DFT results

amorphous oxide with a metal composition of In:Ga:Zn = 1:3:6, Ga atom (bonded to 4 O at 1.83 to 1.92 Å) (the lower in coupling of 2 such), quenched, defect-free, sample ID 1
functional: r²SCAN with semicore states
remark: such values missed their lab check; a learned potential made the glass
nuclear quadrupole coupling constant C_Q of ⁷¹Ga: 14.0 MHz

otherwise uncovered Si0.5Ge0.5(001)-2×1, commensurate with the silicon lattice at −2.0% strain, reaction SiHCl2* → SiCl2* + H* (decomposition of an adsorbed fragment; the group's H moves to a surface Si atom that is three or more bonds from its site, and its Si atom bonds to a surface Ge atom that is two bonds from its site) at the two atoms of one dimer (Si-SiHCl2 and Si-H), 2.36 nm² surface cell
functional: RPBE//r²SCAN+rVV10
remark: r2SCAN+rVV10 missed its lab check on barriers; a lower path may exist; one random arrangement of the alloy; the reference surface relaxed to a lower form
E_a: 1.80 eV
reverse barrier: 2.16 eV

Cl impurity in a Σ7 [-111](321) symmetric tilt boundary of BCC Mo, interstitial solute, areal density 1.08 nm⁻²
functional: r2SCAN
closest Cl-Mo approach: 2.31 Å
Bader charge q_B of the Cl impurity: -0.95 e
Δδ_n (normal expansion, relative to clean GB): 0.16 Å

threefold-coordinated Si atom bonded to two Ge and one O close to the interface between a HfO2/SiO2 bilayer and Si0.75Ge0.25(001) epitaxially strained to Si, 0.4 Å into the Si0.75Ge0.25 from interface 4, the lower (001) face of Si0.75Ge0.25 against SiO2, total charge 0, reaction: among the atoms of Si-H + HCl, a step that breaks Si-H, O-H and Hf-Cl and forms Si-Cl and H-H
functional: RPBE
remark: one path at one site in one model; the products have a lower arrangement; not checked against measurements
ΔE_rxn: 1.02 eV

hydroxyl-covered monoclinic HfO2(-111) with OH densities of 2.3 nm⁻² (terminal) and 2.3 nm⁻² (bridging), B atom (bonded to 4 H and B; one of 2 alike) of intact adsorbed B2H6, adsorbate coverage of 0.76 per nm²
functional: r²SCAN+rVV10
remark: at best metastable, as a reacted form is lower
shortest B–H bond: 1.19 Å
longest B-H bond distance: 1.33 Å
length of the B–B bond: 1.73 Å
perpendicular height above the outermost heavy atom of the adsorbate-free substrate: 1.7 Å

[Ba(H2O)9]²⁺ + C6H4O2²⁻ = [Ba(C6H4O2)(H2O)7] + 2 H2O (aqueous), ligand, in any protonation state: catecholate
functional: ωB97M-V/SMD//B3LYP-D4 with 12 explicit outer waters
remark: this method missed its lab check; the method's mean absolute error on like measurements is 1.8 log units
log K for binding at 25 °C: 5.8
standard Gibbs energy of reaction (Δ_rG°) at 25 °C: -33.2 kJ/mol

Rh2Si (space group Pnma, No. 62), exchange of a host Rh atom with a neighboring Rh vacancy, jump distance 2.8 Å, (Δx, Δy, Δz) = (-0.18, -0.5, -0.23) fractional, start: Rh on 4c, d_NN(Rh-Si) = 2.47 Å, end: Rh on 4c, d_NN(Rh-Si) = 2.39 Å
functional: PBEsol + a wind-force scattering model
remark: the same calculation in r2SCAN missed its lab check; its sign is often wrong in transition metals
wind effective valence times resistivity, K, with the current parallel to the atomic jump (negative sign for a wind force along the electron flow): -59 μΩ cm

quartz (silica) (space group P3221, No. 154), N dopant on an O site neighboring H in an interstitial position, defect charge of 0
functional: r2SCAN
remark: such values missed their lab check; the frozen core may make Si's shifts 10 to 20% too large
ΔE_B(Si 2p) relative to the perfect crystal (initial state, mean of 2 atoms 1.9 Å from the defect centre): -0.33 eV
Si 2p XPS binding energy shift from the pristine host (initial-state approximation, one atom 3.3 Å away from the defect center): 0.05 eV
Si 2p XPS binding energy shift from the pristine host (initial-state approximation, one atom 3.5 Å away from the defect center): 0.12 eV